First-principles data

clean (111) surface of copper, reaction Ir(MeCp)(chd) → C12H14Ir* + H* (by C-H scission; Ir(MeCp)(chd) = (1,3-cyclohexadiene)(methylcyclopentadienyl)iridium) at a full inhibitor layer of aniline (bound by aniline → C6H6N* + ½ H2; 5.4 per nm²), 1.48 nm² periodic slab model; optB88-vdW//r2SCAN+rVV10 (remark: not checked against measurements; a surface atom is drawn up, over an unknown barrier; from a constrained structure, not a true saddle); apparent barrier (transition state vs. separated reactants) 2.20 eV; energy barrier with respect to the adsorbed state 2.85 eV; TS energy on the inhibited surface relative to that on the uninhibited surface, each at its best site 1.82 eV
amorphous HfO₂ with 6.7 OH/nm², reaction [C3H7O]* + Hf(NMe2)4 → NMe2* + [C3H7O]Hf(NMe2)3 (Hf(NMe2)4 = tetrakis(dimethylamido)hafnium) at a full inhibitor layer of isopropanol (bound by iPrOH + OH* → C3H7O* + H2O; 5.0 per nm²), 1.19 nm² periodic slab model; rev-vdW-DF2//r2SCAN+rVV10 (remark: not checked against measurements; from a constrained structure, not a true saddle; one patch of a glass that a learned potential made; the top may be a constrained point on the way into the layer); apparent barrier (transition state vs. separated reactants) 1.92 eV
clean (0001) surface of ruthenium, reaction [C6H6N]* + Hf(MeCp)2Me2 → Me* + [C6H6N]Hf(MeCp)2Me* (Hf(MeCp)2Me2 = dimethylbis(methylcyclopentadienyl)hafnium) at a full inhibitor layer of aniline (bound by aniline → C6H6N* + ½ H2; 1.9 per nm²), less one molecule per cell,, 1.57 nm² periodic slab model; r2SCAN+rVV10 (remark: not checked against measurements; from a constrained structure, not a true saddle; the true top may be higher); apparent barrier (transition state vs. separated reactants) -1.18 eV
amorphous SiO₂ with 4.1 OH/nm², reaction [C4H12NSi]* + Mo(MeCp)(CO)2(NO) → [C4H12NSi]Mo(MeCp)(CO)(NO)* + CO (Mo(MeCp)(CO)2(NO) = dicarbonyl(methylcyclopentadienyl)(nitrosyl)molybdenum) at a full inhibitor layer of bis(dimethylamino)dimethylsilane (bound by SiMe2(NMe2)2 + H* → SiC4H12N* + C2H7N; 2.1 per nm²), 1.45 nm² periodic slab model; optB88-vdW//r2SCAN+rVV10 (remark: not checked against measurements; an unconfirmed saddle; one patch of a glass that a learned potential made; the slab has a lower form); apparent barrier (transition state vs. separated reactants) 0.95 eV; energy barrier with respect to the adsorbed state 1.96 eV
clean TiN (100) facet, reaction [C4H9S]* + ZrCp(NMe2)3 → NMe2* + [C4H9S]Zr(C5H5)(NMe2)2 (ZrCp(NMe2)3 = (cyclopentadienyl)tris(dimethylamido)zirconium) at a full inhibitor layer of butanethiol (bound by BuSH → C4H9S* + ½ H2; 5.6 per nm²), less one molecule per cell,, 1.78 nm² periodic slab model; rev-vdW-DF2//r2SCAN+rVV10 (remark: not checked against measurements; from a constrained structure, not a true saddle; the reference layer relaxed to a lower form); apparent barrier (transition state vs. separated reactants) 4.37 eV
clean (110) surface of tungsten, reaction Mo(cht)(CO)3 → Mo(cht)(CO)2* + CO* (Mo(cht)(CO)3 = tricarbonyl(cycloheptatriene)molybdenum) at a full inhibitor layer of ethanol (bound by EtOH → C2H5O* + ½ H2; 6.7 per nm²), 1.48 nm² periodic slab model; optB88-vdW//r2SCAN+rVV10 (remark: not checked against measurements; a higher saddle may lie on the way; other bonds change too; the inhibitors move aside, over an unknown barrier; the top is only an upper limit; the top may be a constrained point on the way into the layer); apparent barrier (transition state vs. separated reactants) 2.53 eV; TS energy on the inhibited surface relative to that on the uninhibited surface, each at its best site 7.35 eV
Cu₂O(100) surface bearing 5.6 bridging OH groups per nm², representing the native oxide of copper, reaction O-[C6H11]* + HfCl4 → O-HfCl3* + [C6H11]Cl at a full inhibitor layer of 3-hexyne (bound by hexyne + H* → C6H11*; 2.8 per nm²), 1.43 nm² periodic slab model; r2SCAN+rVV10 (remark: not checked against measurements; a higher saddle may lie on the way; an unconfirmed saddle); apparent barrier (transition state vs. separated reactants) 1.51 eV; energy barrier with respect to the adsorbed state 3.01 eV